First-principles data

Calculations on an O atom (bonded to 1 In and 3 Zn; 3.43 Å from the defect) at interstitial H (charge -1; as a hydroxyl; nearest metals Zn at 2.3 Å, Zn at 2.6 Å, Zn at 2.6 Å, In at 2.7 Å and Zn at 2.9 Å) in amorphous InGaZnO4 (cooled at 3 K/ps) with HSE06 on r2SCAN geometries (remark: such values missed their lab check; a learned potential made the glass; metals trap two of the electrons, and in HSE06 such forms are almost never as stable as charge +1; includes a lasting rearrangement of the glass) yield a quadrupole coupling C_Q of ¹⁷O of 3.36 MHz.

With HSE06 on r2SCAN geometries, we obtain for an O atom (bonded to 1 In and 3 Zn; 3.41 Å from the defect) at an O vacancy (charge +2; the missing O was bonded to 2 In and 2 Zn; nearest metals Zn at 2.3 Å, In at 2.5 Å, In at 2.7 Å, Zn at 3.1 Å and Zn at 3.2 Å) in amorphous ternary oxide containing indium and zinc in a mole ratio of 1 to 1 (remark: such values missed their lab check; a learned potential made the glass) a quadrupole coupling C_Q of ¹⁷O of -2.93 MHz.

Calculations on an O atom (bonded to 4 In; 2.79 Å from the defect) at interstitial H (charge +1; as a hydroxyl; nearest metals In at 2.6 Å, Zn at 2.6 Å, In at 2.6 Å, In at 2.6 Å and In at 2.7 Å) in amorphous In-Ga-Zn oxide (In:Ga:Zn = 5:1:3) with LAK on r2SCAN geometries (remark: such values missed their lab check; a learned potential made the glass) yield a quadrupole coupling C_Q of ¹⁷O of 1.67 MHz.

With LAK on r2SCAN geometries, we obtain for an O atom (bonded to 1 In, 1 Ga and 1 Zn; 3.74 Å from the defect) at interstitial H (charge -1; as H on metal; nearest metals Ga at 1.6 Å, Ga at 1.7 Å, Ga at 2.9 Å, Ga at 3.1 Å and Ga at 3.2 Å) in amorphous In-Ga-Zn oxide (In:Ga:Zn = 1:4:1) (remark: such values missed their lab check; a learned potential made the glass; usually not the lowest form at this charge; the sign means little, as η is near 1) a quadrupole coupling C_Q of ¹⁷O of -4.61 MHz.

Calculations on an O atom (bonded to 3 In and 1 Zn at 2.09 to 2.19 Å) in a-In–Ga–Zn–O with cation ratio In:Ga:Zn = 2:2:1 (undefected host, quenched structure no. 6) with HSE06 on r2SCAN geometries (remark: such values missed their lab check; a learned potential made the glass) yield a quadrupole coupling C_Q of ¹⁷O of 2.46 MHz.

Calculations on an O atom (bonded to 4 In at 2.17 to 2.31 Å) in a-In–Ga–Zn–O with cation ratio In:Ga:Zn = 4:1:1 (undefected host, quenched structure no. 2) with LAK on r2SCAN geometries (remark: such values missed their lab check; a learned potential made the glass) yield a quadrupole coupling C_Q of ¹⁷O of -1.96 MHz.

With DFT (r2SCAN), we obtain for an O atom (bonded to 3 In and 1 Ga; 3.05 Å from the defect) at an O vacancy holding one H (charge +1; as H on metal; the missing O was bonded to 4 In; nearest metals In at 2.2 Å, In at 2.3 Å, In at 2.4 Å, In at 2.5 Å and In at 3.7 Å) in amorphous ternary oxide containing indium and gallium in a mole ratio of 1 to 1 (remark: such values missed their lab check; a learned potential made the glass) a quadrupole coupling C_Q of ¹⁷O of 1.92 MHz and a field-gradient asymmetry η of 0.22.

Calculations on an O atom (bonded to 2 In and 2 Zn at 1.94 to 2.28 Å) in a-In–Ga–Zn–O with cation ratio In:Ga:Zn = 4:2:3 (undefected host, quenched structure no. 1) with HSE06 on r2SCAN geometries (remark: such values missed their lab check; a learned potential made the glass) yield a quadrupole coupling C_Q of ¹⁷O of 1.90 MHz.